When K3AuTe (Cmcm) is calculated with DFT (r2SCAN), the theoretical density is 3.68 g/cm³, the energy relative to the most stable decomposition products is 46 meV per atom and the cohesive energy of the solid is 2.47 eV/atom.